DFT results

[r2SCAN] Cr at the bcc Mo Σ19 (116)[11̄0] symmetric tilt boundary, one impurity atom per 0.61 nm² (remark: this method missed its lab check): min E_seg vs. substitutional solute in bulk Mo (E_seg < 0: segregation favored) = -0.95 eV